Calculated properties

Q: What does r2SCAN+rVV10//rev-vdW-DF2 give for the reaction Ir(CH2CHCH2)* + O* → Ir* + CH2CH(CH2)O* on Ir(111) (remark: this method puts whole depositions too far uphill)?
A: The ΔE of reaction with adsorbates at infinite separation is 1.02 eV.

Q: What does a collision-limit estimate on r2SCAN-D4//PBE0-D3(BJ) with Lindemann falloff give for the gas-phase reaction Pt(CH2CHCH2)2 → Pt(CH2CHCH2) + CH2CHCH2 (remark: not checked against measurements)?
A: The log10(k_max / s⁻¹) at 300 °C in 100 Pa N2, with k_max an upper bound on the rate constant is -12.8.